According to DFT (PBE), a (001)-oriented film of Ca₂CuO₃ (≈12-Å-thick layer) has a work function Φ of 2.7 eV.